Simulation summary

Q: What does PET-OMat-S (machine-learned potential) give for Al$_5$Ba (space group P6/mmm)?
A: The V/N is 23.3 Å³/atom.

Q: What does r²SCAN give for In3N2P (space group I-4m2)?
A: The V/N is 18.5 Å³/atom.

Q: What does TPSS give for PbSeS (space group Ima2)?
A: The V/N is 25.3 Å³/atom.

Q: What does r²SCAN give for ordered CaHg$_{0.5}$Zn$_{0.5}$Te$_2$ (space group R3m)?
A: The V/N is 37.6 Å³/atom.

Q: What does WC give for ZnMgGeS$_4$ (space group I-4)?
A: The V/N is 21.1 Å³/atom.

Task: estimate the SCAN result for NbTiK$_2$O$_6$ (space group Fm-3m).
Answer: V/N 12.6 Å³/atom

Q: What does BEEF-vdW give for InAu$_2$Ta$_2$ (space group I4/mmm)?
A: The V/N is 19.6 Å³/atom.

Task: estimate the WC result for ordered Sr$_{0.5}$Ca$_{0.5}$S (space group P4/mmm) (biaxial ε$_∥$ = -1.5%, (001) plane).
Answer: V/N 24.1 Å³/atom

Q: What does HSE06 give for Ir$_3$Rh (space group Cmmm)?
A: The V/N is 13.8 Å³/atom.

Task: estimate the r²SCAN result for ordered Al$_{0.25}$Ga$_{0.75}$P$_{0.5}$Sb$_{0.5}$ (space group C2) (biaxial ε$_∥$ = -1%, (100) plane).
Answer: V/N 24.0 Å³/atom

Task: estimate the PBEsol result for ZrAgGa (space group Amm2).
Answer: V/N 17.8 Å³/atom

Q: What does PBEsol give for BaIn2Te4 (space group Cccm)?
A: The V/N is 36.6 Å³/atom.

Q: What does PET-OMAD-S (machine-learned potential) give for ordered Ba$_{0.5}$Sr$_{0.5}$Ag$_2$S$_2$ (space group C2/m)?
A: The V/N is 22.1 Å³/atom.

Task: estimate the PET-OMAD-S (machine-learned potential) result for ordered Sc$_{0.5}$Ga$_{0.5}$N (space group P4/nmm).
Answer: V/N 10.4 Å³/atom

Task: estimate the MACE-MPA-0 (machine-learned potential) result for Lu$_2$Ba$_2$O$_5$ (space group P4/mmm) (biaxial ε$_∥$ = -1.5%, (001) plane).
Answer: V/N 17.3 Å³/atom

Task: estimate the HSE06 result for CuBaGe$_3$ (space group I4mm).
Answer: V/N 21.3 Å³/atom

Task: estimate the PBEsol result for Sc$_3$CuN$_2$S$_2$ (space group P-4m2).
Answer: V/N 16.4 Å³/atom

Task: estimate the r2SCAN+SOC result for Ga$_3$PtBa (space group I4mm).
Answer: V/N 21.8 Å³/atom

Task: estimate the TM result for CdLiCsS$_2$ (space group I-4m2).
Answer: V/N 25.0 Å³/atom

Task: estimate the HISS+SOC result for MgSrBa$_2$ (space group F-43m).
Answer: V/N 49.0 Å³/atom

Q: What does rVV10 give for CuSnS3 (space group R-3)?
A: The V/N is 21.7 Å³/atom.

Task: estimate the r²SCAN result for PdZn$_4$Sr (space group P-6m2).
Answer: V/N 18.3 Å³/atom

Task: estimate the HISS result for HfSn2 (space group Cmcm) (-2.25% biaxial strain in the (001) plane).
Answer: V/N 21.8 Å³/atom

Task: estimate the r²SCAN result for ordered Mg$_{0.25}$Zn$_{0.75}$Se$_{0.5}$Te$_{0.5}$ (space group P3m1).
Answer: V/N 26.8 Å³/atom